Formula & Space group & System & Theory & Remark & Semilocal electron affinity [eV] & Semilocal ionisation energy [eV] \\
\hline
AcNbO4 & I41/a & (001) surface & r²SCAN & - & 2.16 & 7.12 \\
Cu₂ZnGeTe₂Se₂ & No. 5 & (100) slab & r2SCAN+rVV10 & - & 4.49 & 4.61 \\
K₃Tl(TeO₃)₂ & No. 147 & (101̄1) slab & r2SCAN+rVV10 & - & 1.32 & 4.33 \\
Li₂FeW₂O₈ & No. 2 & (012) slab & r2SCAN+rVV10 & about 0.7 eV less on a face of like energy & 4.03 & 4.71 \\